Computed values

At the r²SCAN level, orthorhombic Sn₁₅Cu₄₈Cr in Fmm2 shows a density of 9.08 g/cm³, an energy above competing phases of 39 meV/atom, a cohesive energy of 3.70 eV/atom and a states at Fermi level of 0.27 per eV per atom.